With SevenNet-0 (machine-learned potential), we obtain for neutral v_Al (next to 6 Al and 6 Mo) in trigonal Nb₃Mo₃Al₂C₄ (space group P3m1, trigonal) (48-atom supercell, elemental reference states) a defect formation energy of 2.53 eV. Calculations on neutral Y_Sc (site 4 of 5) in monoclinic YSc₅AlN₇ (space group Cm, monoclinic) (28-atom supercell, elemental reference states) with SevenNet-0 (machine-learned potential) yield a defect formation energy of 0.87 eV. Calculations on neutral In_Ba in tetragonal Ba₂AuIn₄Ge₃ (space group P-4m2, tetragonal) (30-atom supercell, elemental reference states) with r2SCAN yield a defect formation energy of 2.60 eV. With r2SCAN, we obtain for a neutral F interstitial in La2NbO5 (space group I4/m) (32-atom cell, from the pure elements) a defect formation energy of -1.61 eV. Calculations on neutral v_Ni (site 5 of 7) in monoclinic CoNi₇Ge₄ (space group Pm, monoclinic) (24-atom supercell, elemental reference states) with r2SCAN yield a defect formation energy of 0.56 eV. With PET-MAD-S 1.6 (machine-learned potential), we obtain for neutral Bᵢ in hexagonal Hf₃GaN₂ (space group P6₃/mmc, hexagonal) (48-atom supercell, elemental reference states) a defect formation energy of 0.15 eV. With PET-OMAD-S (machine-learned potential), we obtain for neutral v_Cu in cubic ScNi₄Cu (space group F-43m, cubic) (24-atom supercell, elemental reference states) a defect formation energy of 1.56 eV. With MACE-MPA-0 (machine-learned potential), we obtain for neutral v_Ti (next to 6 Ge, 3 Ni and 1 Pt) in trigonal Ti₃Pt₂NiGe₃ (space group P3m1, trigonal) (36-atom supercell, elemental reference states) a defect formation energy of 2.57 eV.